Computed values

Task: estimate the PET-MAD-S 1.6+D3(BJ) (machine-learned potential) result for S (space group P3121).
Answer: isotropic shear modulus μ (Hill approximation) 7.15 GPa, VRH Young's modulus 18.38 GPa, elastic stiffness constant C11 12.90 GPa, elastic stiffness constant C12 4.81 GPa, elastic stiffness constant C13 9.32 GPa and elastic stiffness constant C33 105.3 GPa
As measured, S (Fddd) has a Young's modulus of 19.4 GPa. As measured, S (amorphous, glassy) has a shear modulus of 2.1 GPa (273 K).

Q: What does PW91+U give for ordered Sn0.5Si0.5O2 (space group Cmmm, orthorhombic)?
A: The isotropic shear modulus μ (Hill approximation) is 123.3 GPa and the VRH Young's modulus is 312.7 GPa.

Q: What does PET-MAD-S 1.6 (machine-learned potential) give for Hf4S5TeSe2 (space group Cm, monoclinic)?
A: The isotropic shear modulus μ (Hill approximation) is 28.18 GPa and the VRH Young's modulus is 69.95 GPa.

Task: estimate the rigid-ion Morse (force field) result for titanium orthosilicate (space group I-4, tetragonal).
Answer: isotropic shear modulus μ (Hill approximation) 34.39 GPa, VRH Young's modulus 93.33 GPa, elastic stiffness constant C11 132.7 GPa, elastic stiffness constant C12 96.50 GPa, elastic stiffness constant C44 52.79 GPa and Poisson's ratio (Voigt–Reuss–Hill average) 0.357

Q: What does PET-MAD-S 1.6 (machine-learned potential) give for V2TiC3 (space group P-3m1)?
A: The isotropic shear modulus μ (Hill approximation) is 167.3 GPa, the VRH Young's modulus is 405.0 GPa, the elastic stiffness constant C11 is 443.6 GPa, the elastic stiffness constant C12 is 109.1 GPa, the elastic stiffness constant C13 is 144.2 GPa and the elastic stiffness constant C33 is 414.2 GPa.

Q: What does GFN1-xTB (tight binding) give for indium nitride (space group P63/mmc, hexagonal)?
A: The isotropic shear modulus μ (Hill approximation) is 26.27 GPa, the VRH Young's modulus is 72.74 GPa, the energy difference ΔE with respect to the wurtzite phase is 363.2 meV per atom and the Poisson's ratio (Voigt–Reuss–Hill average) is 0.385.

Q: What does PET-OMat-S (machine-learned potential) give for ordered Mg0.5Zn0.5Se (space group P3m1, trigonal)?
A: The isotropic shear modulus μ (Hill approximation) is 19.58 GPa, the VRH Young's modulus is 51.82 GPa, the elastic stiffness constant C11 is 76.26 GPa, the elastic stiffness constant C12 is 37.64 GPa, the elastic stiffness constant C13 is 30.70 GPa and the elastic stiffness constant C33 is 88.91 GPa.

Task: estimate the DFT (PBE) result for ordered Sn0.25Si0.25Ge0.5 (space group P-4m2, tetragonal).
Answer: isotropic shear modulus μ (Hill approximation) 38.28 GPa, VRH Young's modulus 93.89 GPa, elastic stiffness constant C11 111.0 GPa, elastic stiffness constant C12 23.13 GPa, elastic stiffness constant C13 37.32 GPa and elastic stiffness constant C33 96.94 GPa

Task: estimate the MACE-MPA-0 (machine-learned potential) result for Na3LiI4 (space group P-43m).
Answer: isotropic shear modulus μ (Hill approximation) 2.56 GPa, VRH Young's modulus 7.21 GPa, elastic stiffness constant C11 15.35 GPa, elastic stiffness constant C12 11.75 GPa, elastic stiffness constant C44 3.25 GPa and Poisson's ratio (Voigt–Reuss–Hill average) 0.407

Q: What does SevenNet-l3i5 (machine-learned potential) give for Co6TiSiGe5 (space group P6mm)?
A: The isotropic shear modulus μ (Hill approximation) is 69.65 GPa, the VRH Young's modulus is 184.6 GPa, the elastic stiffness constant C11 is 255.7 GPa, the elastic stiffness constant C12 is 126.1 GPa, the elastic stiffness constant C13 is 117.3 GPa and the elastic stiffness constant C33 is 368.7 GPa.

Q: What does PET-OMat-S (machine-learned potential) give for LiPSe2 (space group C2/m, monoclinic)?
A: The isotropic shear modulus μ (Hill approximation) is 12.81 GPa, the VRH Young's modulus is 31.15 GPa, the E − E(Cc) is 19.30 meV per atom, the Poisson's ratio (Voigt–Reuss–Hill average) is 0.216, the longitudinal wave velocity of the polycrystalline aggregate is 3.064 km/s and the S-wave velocity of the polycrystalline material is 1.845 km/s.

Q: What does PBE+D3(BJ) give for MoCrO6 (space group Pm, monoclinic)?
A: The isotropic shear modulus μ (Hill approximation) is 9.30 GPa, the VRH Young's modulus is 24.52 GPa and the Poisson's ratio (Voigt–Reuss–Hill average) is 0.318.